DFT results

palmierite-type Sr<sub>3</sub>V<sub>2</sub>O<sub>8</sub>, (0001) in-plane biaxial strain of -3.6% | DD-RSH-CAM | computed band-gap energy: 7.2 eV [experiment: unstrained Sr3V2O8 (rhombohedral, R-3m): optical gap = 3.85 eV (fundamental absorption boundary, optical absorption)]
BeHg<sub>3</sub>S<sub>4</sub> (space group I-42m), (001) in-plane biaxial strain of +1% | evGW0@r2SCAN | computed band-gap energy: 1.4 eV